Calculated properties

Task: estimate the optB88-vdW result for Au1 Ni4 Ti1 (space group No. 216) (at 7.5 GPa).
Answer: mean atomic volume 12.1 A^3/atom